DFT results

When CoPt2Ni3 (space group P-3m1) is calculated with EAM (force field), the softest optical mode frequency at q = 0 (negative if unstable) is 44.37 1/cm.
When Ba₆S₅ (space group C2/m) is calculated with PET-OMAD-S (machine-learned potential), the enthalpy of formation is -1.88 eV per atom.